We ran DFT-r2SCAN on tetragonal TaMnIr2 (P4/mmm) and found that its net transport spin polarization along the majority-spin direction is 0.00 %, its smallest unscreened plasma frequency for any polarisation direction is 3.53 eV, its largest plasma energy ħω_p along any direction is 5.15 eV, its resistivity scaling figure of merit ρ0 × λ is 13.5 10⁻¹⁶ Ω m², its best-axis ρλ product is 9.3 10⁻¹⁶ Ω m² and its ρλ figure of merit along the least favorable axis is 17.5 10⁻¹⁶ Ω m².
We ran HSEsol on orthorhombic Sc15Mo8ReO48 (Fmm2) and found that its mass density is 4.88 g/cm3 and its energy above the lowest-energy combination of other phases is 60 meV/atom.
When Ba4Nb2O9 (P321) is calculated with HSEsol, the heat of formation is -3.1 eV/atom.
We ran DFT-r2SCAN on monoclinic Ga2Al2SiO8 (C2/m) and found that its volume per atom is 10 Å³/atom.